formula, space group, functional, result, experimental value
Cs₂HgGeTe₄, "C2/c, monoclinic", r2SCAN+rVV10, density ρ 5.27 g/cc; formation energy with respect to competing phases 4 meV/atom; energy of cohesion 2.71 eV atom⁻¹, -
Ag2Be6GaAlO10, P-3m1, DFT (r2SCAN), density ρ 5.06 g/cc; formation energy with respect to competing phases 42 meV/atom; energy of cohesion 5.63 eV atom⁻¹, -
YNiSb, "F4̄3m, cubic", DFT (r2SCAN), density ρ 7.05 g/cc; formation energy with respect to competing phases -57 meV/atom; energy of cohesion 4.76 eV atom⁻¹, -
RbTlAl₂O₄, "Pmn2₁, orthorhombic", DFT (r2SCAN), density ρ 5.44 g/cc; formation energy with respect to competing phases 8 meV/atom; energy of cohesion 5.22 eV atom⁻¹, -
wolframite-type MgWO4, P2/c, DFT (r2SCAN), density ρ 6.89 g/cc; formation energy with respect to competing phases -99 meV/atom; energy of cohesion 6.16 eV atom⁻¹, density 6.89 g/cm³
LiLuMg₁₈Se₁₆S₄, "P4/m, tetragonal", r2SCAN+rVV10, density ρ 4.21 g/cc; formation energy with respect to competing phases 15 meV/atom; energy of cohesion 3.90 eV atom⁻¹, -
Ag₆Zn₂Si, "Imm2, orthorhombic", DFT (r2SCAN), density ρ 9.18 g/cc; energy of cohesion 2.72 eV atom⁻¹; DOS at E_F 0.238 per eV per atom, -
Pt₄ZnSi₃, "Pm, monoclinic", DFT (r2SCAN), density ρ 12.80 g/cc; formation energy with respect to competing phases -28 meV/atom; energy of cohesion 5.48 eV atom⁻¹; DOS at E_F 0.21 per eV per atom, -
Gd₂Mn₂Ni₅Cu₃, "Cmc2₁, orthorhombic", DFT (r2SCAN), density ρ 8.68 g/cc; formation energy with respect to competing phases 19 meV/atom; energy of cohesion 4.37 eV atom⁻¹; DOS at E_F 0.51 per eV per atom, -
NaTlTe2, I-42d, r2SCAN+rVV10, density ρ 5.17 g/cc; formation energy with respect to competing phases 103 meV/atom; energy of cohesion 2.59 eV atom⁻¹, -
CsGe, "P4̄3n, cubic", DFT (r2SCAN), density ρ 4.19 g/cc; formation energy with respect to competing phases -164 meV/atom; energy of cohesion 2.60 eV atom⁻¹, density 4.28 g/cm³ (cubic)
cubic magnesium peroxide, -, DFT (r2SCAN), density ρ 3.31 g/cc; formation energy with respect to competing phases 121 meV/atom; energy of cohesion 4.33 eV atom⁻¹, "density 3.3 g/cm³, cohesive energy 303.6 kcal/mol (single crystal, atomization enthalpy at 298.15 K)"
BaMn₂Te₅, "P4/nmm, tetragonal", r2SCAN+rVV10, density ρ 5.35 g/cc; formation energy with respect to competing phases 147 meV/atom; energy of cohesion 3.40 eV atom⁻¹; DOS at E_F 0.16 per eV per atom, -
Li5Mn3As4, P-43m, DFT (r2SCAN), density ρ 3.85 g/cc; formation energy with respect to competing phases 49 meV/atom; energy of cohesion 3.09 eV atom⁻¹; DOS at E_F 0.26 per eV per atom, -
scandium borate (ScBO₃), "P2₁/c, monoclinic", DFT (r2SCAN), density ρ 3.63 g/cc; formation energy with respect to competing phases 23 meV/atom; energy of cohesion 7.00 eV atom⁻¹, "ScBO3 (calcite, R-3c): density 3.47 g/cm³ (X-ray)"
lithium vanadium disulfide (LiVS₂), "P6₃/mmc, hexagonal", r2SCAN+rVV10, density ρ 3.40 g/cc; formation energy with respect to competing phases 56 meV/atom; energy of cohesion 4.50 eV atom⁻¹, -
MnFeCo₄GaSi, "P4/mmm, tetragonal", DFT (r2SCAN), density ρ 8.30 g/cc; formation energy with respect to competing phases 10 meV/atom; energy of cohesion 4.63 eV atom⁻¹; DOS at E_F 0.26 per eV per atom, -
La₂BiO₂, "Ibam, orthorhombic", DFT (r2SCAN), density ρ 7.20 g/cc; formation energy with respect to competing phases -105 meV/atom; energy of cohesion 6.09 eV atom⁻¹, -
Hf2Ru4SnGe, R-3m, DFT (r2SCAN), density ρ 12.60 g/cc; formation energy with respect to competing phases 11 meV/atom; energy of cohesion 6.33 eV atom⁻¹, -
ZnP₂N₄, "I4̄2d, tetragonal", DFT (r2SCAN), density ρ 4.49 g/cc; energy of cohesion 4.32 eV atom⁻¹, -
GeCOF₆, "P1, triclinic", rev-vdW-DF2, density ρ 2.59 g/cc; formation energy with respect to competing phases 57 meV/atom, -
Zr3Te4, P-3m1, r2SCAN+D4, density ρ 6.94 g/cc; formation energy with respect to competing phases 95 meV/atom; DOS at E_F 0.66 per eV per atom, -
Na₂NiO₂, "I4/mmm, tetragonal", r2SCAN+U, density ρ 3.27 g/cc; formation energy with respect to competing phases 56 meV/atom, -
Ta2H3, Fdd2, DFT (r2SCAN), density ρ 14.04 g/cc; formation energy with respect to competing phases 91 meV/atom; energy of cohesion 4.64 eV atom⁻¹; DOS at E_F 0.32 per eV per atom, -